Calculated properties

Neutral Sc_{Ru} in Sc2Ru3Co [R-3m, no. 166] (supercell size: 24 atoms) was studied in GGA-PBEsol, where its electronic density of states near the Fermi level (within about 0.4 eV) equals 0.987 states/eV per atom, its degree of spin polarisation around EF equals -11.93 %, its total magnetic moment per cell equals 1.899 μB and its highest spin moment of any atom equals 0.613 μB. Mn substituting for Cu in CuSbSe [P213] (25% Mn) was studied in BEEF-vdW, where its electronic density of states near the Fermi level (within about 0.4 eV) equals 0.451 states/eV per atom, its degree of spin polarisation around EF equals -24.76 %, its total magnetic moment per cell equals 2.144 μB and its highest spin moment of any atom equals 2.315 μB.